Simulation summary

r2SCAN run on Ca3Ti2O7 (space group Pbcn) finished: formation energy per atom = -3.4 eV/atom [lab value: Ca3Ti2O7 (Cmc21): formation enthalpy = -3950.5 kJ/mol, or -3.412 eV/atom (298 K)]
r2SCAN run on LuPt3Sc2 (space group No. 65) finished: modulus of elasticity in shear = 46 GPa, elastic modulus = 124 GPa
r2SCAN run on BeN2Zr (01-11) surface (space group No. 156) (remark: may be polar) finished: surface energy = 1.2 J/m²
r2SCAN run on chalcopyrite BeSiN2 (space group I-42d), temperature: 300 finished: r2SCAN-BTE phonon thermal conductivity at 300 K, maximised over all directions = 205.03 W/m·K, isotopically pure average lattice thermal conductivity at 300 K (r2SCAN, BTE) = 187.46 W/m·K, Γ_4ph/Γ_total of heat-carrying phonons at 300 K (r2SCAN, BTE) = 2.1 %, Λ_50 at 300 K (phonon BTE, r2SCAN) = 178.8 nm, lattice thermal conductivity κ_a at 300 K from r2SCAN BTE calculations = 166.56 W/m·K, r2SCAN lattice thermal conductivity κ_L in the b direction at 300 K from the phonon Boltzmann equation = 166.56 W/m·K
r²SCAN+rVV10 run on Nb2PdTe6 (space group C2/m) finished: formation energy per atom = -0.5 eV/atom
r²SCAN with independent particles and HSE06's gap, at long wavelengths run on BaWO3F2 (space group P21), gap: HSE06, wavelength: 355, thickness: 500 finished: static refractive index in the independent-particle approximation = 1.79, IPA birefringence Δn(0) in the static limit = 0.119
r²SCAN+rVV10 run on As4O6S6 (11-23) surface (space group No. 166) finished: surface energy = 0.2 J/m²
Boltzmann equation in r²SCAN+U, with Mg's mass set to 58.7 run on F6FeMg2 (space group No. 136), temperature: 300, mass of: Mg, mass: 58.7 (remark: without scattering by spins) finished: κ_lat,b(300 K) from r²SCAN+U BTE calculations with the mass of one atomic species changed = 9.61 W/m·K, c-axis lattice thermal conductivity at 300 K from the Boltzmann transport equation in r2SCAN+U with the atomic mass of one element modified = 12.12 W/m·K